DFT results

Crystal	Symmetry	System	Theory	Remark	Result
Ag4In7Bi	No. 38	cadmium dopant on an indium site (Cd_In) (site 2 of 5), with 14.3% cadmium	optB88-vdW	doubtful	N(E) within ~0.4 eV of EF 0.355 states/eV per atom
FeC2N2S2	No. 12	nanosheet, 2-layer	r2SCAN+rVV10	-	conduction band minimum below the vacuum level 4.77 eV
Cu2BiSbS4	Pmn21	-	LDA	-	hole effective mass (harmonic mean over directions) 2.688 m_0
Ge2SSe	-	nanosheet	GGA-PBEsol	-	conduction band minimum below the vacuum level 3.38 eV
ZrTi3Re8	No. 156	-	PET-OMat-S (machine-learned potential)	-	isotropic shear modulus μ (Hill approximation) 55.88 GPa; aggregate Young's modulus Y (VRH) 156.3 GPa; highest Γ-point phonon frequency of the simulation cell 267.4 cm⁻¹; mixing enthalpy with respect to P63/mmc ZrRe2 and P63/mmc TiRe2 3.315 meV atom⁻¹; Voigt-Reuss-Hill Poisson ratio ν_VRH 0.398; longitudinal sound speed in the polycrystalline material 4.807 km s⁻¹
CoWP	No. 62	(010) surface, 3.8 Å slab	GGA-PBE	-	nearest-neighbor distance averaged over all atoms 2.299 angstrom; film thickness t from the outermost nuclear positions 2.233 angstrom; smallest interatomic separation 2.201 angstrom
MnP-type PtGe	No. 62	-	r²SCAN	-	N(E) within ~0.2 eV of EF 0.236 states/eV per atom
Cu2WP2Cl2	-	neutral missing chlorine atom (v_Cl) in a sheet, 28-atom simulation cell	GGA-PBE	doubtful	conduction band minimum below the vacuum level 4.61 eV